DFT results

## Ba3 Fe1 O9 Ta2 [P-3m1], neutral oxygen vacancy (next to 2 Ta), 30-atom supercell, referenced to the pure elements
PBEsol results
formation energy: 6.24 eV